* AlTa2C [P6_3/mmc], one B atom captured by the Al monovacancy, B with 4 Al and 6 Ta neighbors: r2SCAN meta-GGA closest B-Al contact 2.57 angstrom, closest B-Ta contact 2.60 angstrom, B offset from the closest perfect-lattice Al position (a vacancy) 0.68 angstrom